DFT results

r²SCAN gives BeSiP2 (space group I-42d) a powder SHG coefficient of 16.9 pm/V, a maximum SHG coefficient d for parallel pump and harmonic polarizations of 23.2 pm/V and a Miller's rule coefficient Δ of 0.037 pm/V.
r²SCAN gives Cu3PS4 (space group I-42m) a powder SHG coefficient of 19.2 pm/V, a maximum SHG coefficient d for parallel pump and harmonic polarizations of 26.2 pm/V and a Miller's rule coefficient Δ of 0.036 pm/V.